DFT results

When the reaction Si-C + H2O → Si-OH + H-C of one molecule with one Si-C bond in amorphous SiOCN with 11% H (modelled as Si40O40N18C10H14) (at one 1.88 Å bond picked as typical, with the attacked Si bonded to 2 O, 1 N and 1 C, and the leaving C to 4 Si at angles of 105°, 111° and 122° to the bond) is calculated with r²SCAN+rVV10 (remark: the glass is a bond-switching model), the ZPVE contribution to the reactant-complex energy (w.r.t. the infinitely separated molecule and glass) is 0.08 eV and the ΔZPE‡ relative to the separated gas molecule and glass host is -0.04 eV.

We ran r²SCAN+rVV10 on the reaction Ge-S + H2O → Ge-OH + H-S of one molecule with one Ge-S bond in glassy GeS₂ (a single typical 2.22 Å bond between the attacked Ge (bound to 4 S) and the leaving S (bound to 2 Ge, bond angle 100°)) (remark: a learned potential made the glass) and found that its ZPVE contribution to the reactant-complex energy (w.r.t. the infinitely separated molecule and glass) is 0.08 eV and its zero-point vibrational energy correction to the reaction energy (isolated molecule and bare glass as reactants) is 0.02 eV.

We ran r²SCAN+rVV10 on the reaction Si-H + HCl → Si-Cl + H2 of one molecule with one Si-H bond in a-SiCN:H with 39 at.% H (modeled as Si₃₆N₂₂C₂₈H₅₄) (at one 1.5 Å bond picked for a low product, with the attacked Si bonded to 1 H, 1 N and 2 C, and the leaving H to 1 Si) (remark: the glass is a bond-switching model) and found that its ZPVE contribution to the reactant-complex energy (w.r.t. the infinitely separated molecule and glass) is 0.03 eV, its ΔZPE‡ relative to the separated gas molecule and glass host is 0.01 eV and its ZPE of products minus ZPE of reactants (free gas and empty glass as reactants, by-product removed to the gas phase) is -0.10 eV.

When the reaction Si-C + NH3 → Si-NH2 + H-C of one molecule with one Si-C bond in Si₄₂C₁₀O₆₄ model of amorphous silicon oxycarbide containing 9 at.% carbon and no hydrogen (local geometry of one 2.05 Å bond selected for an energetically low transition state: target Si linked to 2 O and 2 C, outgoing C to 4 Si with back bonds at 100°, 101° and 113° to the reacting bond) is calculated with r²SCAN+rVV10 (remark: the glass is a bond-switching model), the ZPVE contribution to the reactant-complex energy (w.r.t. the infinitely separated molecule and glass) is 0.15 eV, the ΔZPE‡ relative to the separated gas molecule and glass host is 0.05 eV and the zero-point vibrational energy correction to the reaction energy (isolated molecule and bare glass as reactants) is 0.14 eV.